Formula & Case & Theory & Remark & Result \\
\hline
clean (100)-oriented TiN surface & reaction AlHMe2 → C2H6Al* + H* (by C-H scission, on the surface's metal atoms; AlHMe2 = hydridodimethylaluminium) at a full inhibitor layer of butanethiol (bound by BuSH → C4H9S* + ½ H2; 5.6 per nm²), A = 1.78 nm² per cell & optB88-vdW//r²SCAN+rVV10 & not checked against measurements; an unconfirmed saddle; its electronic state is in doubt; other bonds change too; the inhibitors move aside, over an unknown barrier; the reference layer relaxed to a lower form & ΔE‡ (from the adsorbed state) 2.19 eV \\
distorted bare cubic TaN(100) surface & reaction MoCl5 → MoCl4* + Cl* at a full inhibitor layer of butylphosphonic acid (bound by BuPO3H2 → PC4H10O3* + ½ H2; 5.2 per nm²), A = 1.54 nm² per cell & optB88-vdW//r²SCAN+rVV10 & not checked against measurements; a structure isn't fully relaxed; from a constrained structure, not a true saddle; its electronic state is in doubt; the adsorbed precursor is ionized, so this holds only at about one per cell; the ideal slab's distortion is peculiar to this cell & ΔE‡ (from the adsorbed state) 5.67 eV \\
amorphous TiO$_{2}$ at an OH density of 4.1 per nm² on which Ru(cymene)(chd) has bound as O-Ru(cymene)(chd·H)* by taking H from a surface O-H* & reaction Ru(cymene)(chd·H)* + H2 → Ru(chd·H)(H2)* + cymene (with the co-reactant's H-H bond parted), A = 1.46 nm² per cell & optB88-vdW//r²SCAN+rVV10 & not checked against measurements; a lower path may exist; an approximate top, which may be no true saddle; one patch of a glass that a learned potential made & ΔE‡ (from the adsorbed state) 1.60 eV; transition-state energy relative to the separated reactants 1.49 eV \\
H/Ge(100)-(2×1) at one H per dimer atom & reaction Ge-H* + PH2(tBu) → Ge-PH(tBu)* + H2 (PH2(tBu) = (tert-butyl)phosphine), A = 1.28 nm² per cell & rev-vdW-DF2//r²SCAN+rVV10 & r2SCAN+rVV10 missed its lab check on barriers & ΔE‡ (from the adsorbed state) 1.75 eV; transition-state energy relative to the separated reactants 1.44 eV \\
bare (001) face of TiSi$_{2}$ in the C54 structure (Strukturbericht notation) & reaction Hf(MeCp)2Me(OMe) → Hf(MeCp)2Me* + OMe* (Hf(MeCp)2Me(OMe) = methoxo(methyl)bis(methylcyclopentadienyl)hafnium), A = 1.57 nm² per cell & optB88-vdW//r²SCAN+rVV10 & r2SCAN+rVV10 missed its lab check on barriers; a lower, reacted state exists; the saddle may be that of another motion; the slab has a lower form & ΔE‡ (from the adsorbed state) 0.24 eV \\
HfO$_{2}$ (amorphous, bare surface) & reaction C4H9S* → C4H8 + S* + H* at a full inhibitor layer of butanethiol (bound by BuSH → C4H9S* + H*; 0.8 per nm²), A = 1.19 nm² per cell & HSE06-D3(BJ)//r²SCAN+rVV10 & r2SCAN+rVV10 missed its lab check on layers' densities and losses; one patch of a glass that a learned potential made & activation energy (E$_{act}$) 2.66 eV; ΔE$_{rxn}$ to the adsorbed products 0.73 eV; ΔE$_{r}$ (gaseous product desorbed) 1.41 eV; ΔE$_{des}$ (gaseous product) 0.68 eV \\
dimerized Si(100)-(2×1) slab bearing one OH per dimer along one side of the row and one H per dimer along the other & reaction Ru(tmm)(CO)3 → Ru(tmm)(CO)2* + CO (Ru(tmm)(CO)3 = tricarbonyl(trimethylenemethane)ruthenium), A = 1.18 nm² per cell & optB88-vdW//r²SCAN+rVV10 & r2SCAN+rVV10 missed its lab check on barriers & ΔE‡ (from the adsorbed state) 1.62 eV; transition-state energy relative to the separated reactants 0.94 eV \\
Si$_{0.5}$Ge$_{0.5}$(100)-(2×1):H (1 H per dimer atom) & reaction Si-H* + RuCp2 → Si-Ru(C5H5)* + CpH (with further changes of bonds; RuCp2 = bis(cyclopentadienyl)ruthenium), A = 1.22 nm² per cell & optB88-vdW//r²SCAN+rVV10 & r2SCAN+rVV10 missed its lab check on barriers; one random arrangement of the alloy & ΔE‡ (from the adsorbed state) 1.67 eV; transition-state energy relative to the separated reactants 0.98 eV \\
NiSi(010) (bare, space group Pnma, shortest axis b) & reaction [C4H9S]* + Hf(NMe2)4 → NMe2* + [C4H9S]Hf(NMe2)3 (Hf(NMe2)4 = tetrakis(dimethylamido)hafnium) at a full inhibitor layer of butanethiol (bound by BuSH → C4H9S* + H*; 4.4 per nm²), A = 1.13 nm² per cell & r²SCAN+rVV10 & not checked against measurements; crowded by its periodic images; from a constrained structure, not a true saddle; the slab has a lower form & ΔE‡ (from the adsorbed state) 4.11 eV \\
clean Ru(0001) surface & reaction RuCp2 → C10H9Ru* + H* (by C-H scission; RuCp2 = bis(cyclopentadienyl)ruthenium) at a full inhibitor layer of ethanol (bound by EtOH → C2H5O* + ½ H2; 5.7 per nm²), A = 1.57 nm² per cell & rev-vdW-DF2//r²SCAN+rVV10 & not checked against measurements; an unconfirmed saddle; the inhibitors move aside, over an unknown barrier & ΔE‡ (from the adsorbed state) 1.40 eV \\
β-Si$_{3}$N$_{4}$(0001) functionalized with Si-H (6.0 nm⁻²) and NH (6.0 nm⁻²) & reaction Si-H* + HfCp(NMe2)3 → Si-NMe2* + HfH(C5H5)(NMe2)2 (HfCp(NMe2)3 = (cyclopentadienyl)tris(dimethylamido)hafnium), A = 1.50 nm² per cell & r²SCAN+rVV10 & this method missed its lab check on barriers & ΔE‡ (from the adsorbed state) 1.67 eV; transition-state energy relative to the separated reactants 0.90 eV \\
amorphous SiO2 with 4.1 OH per nm² & reaction O-H* + Mn(EtCp)2 → O-Mn(EtCp)* + EtCpH (Mn(EtCp)2 = bis(ethylcyclopentadienyl)manganese), 1.45 nm² cell & optB88-vdW//r²SCAN+rVV10 & r2SCAN+rVV10 missed its lab check on barriers; includes a change of spin, on which the methods differ by about 1 eV; one patch of a glass that a learned potential made; the slab has a lower form & ΔE‡ (from the adsorbed state) 1.52 eV \\